| crystal | symmetry | system | theory | mean NN distance [Å] | separation of the film's two opposite outermost atomic planes [Å] | minimum distance between any two atoms [Å] |
|---|---|---|---|---|---|---|
| (1 1 0)-oriented tetragonal Al3Co2Nb surface | P4/mmm | d_slab = 6.0 Å | DFT-r2SCAN | 2.478 | 4.159 | 2.380 |